Simulation summary

[optB86b-vdW] In2Se3 in Cmc21: formation enthalpy = -0.49 eV/atom [measured: In2Se3 (SOL-A): formation enthalpy = -78 kcal/mol, or -0.676 eV/atom (298 K)]
[r2SCAN0] monoclinic Rb4Re2O9 in C2/c: formation enthalpy = -1.91 eV/atom
[r²SCAN] LiLuTiO4 in Pnma: formation enthalpy = -3.23 eV/atom
[r²SCAN] monoclinic NaGeTe2 in P2/m: formation enthalpy = -0.51 eV/atom
[r2SCAN+rVV10] cubic Zn4TeSe3 in P-43m: formation enthalpy = -0.73 eV/atom
[r²SCAN] rhombohedral Ga3Rh5O12 in R3: formation enthalpy = -1.31 eV/atom
[r2SCAN+U] monoclinic Sr4Cu2O7 in P21/c: formation enthalpy = -2.22 eV/atom
[r²SCAN] Zr2TiIr3BiSb2 in I-4m2: formation enthalpy = -0.92 eV/atom